a C vacancy near the interface of SiO2 on 4H-SiC(11-20), 3.8 Å into the 4H-SiC from interface 2, at a site bonded to 4 Si by HISS (remark: one site in one model; a metastable level in HSE06; a nearby site is lower; a lower state of another sort isn't counted; includes a wider rearrangement of the stack; the same calculation in HSE06 missed its lab check) → +1/0 trap level above the valence band edge of 4H-SiC 1.10 eV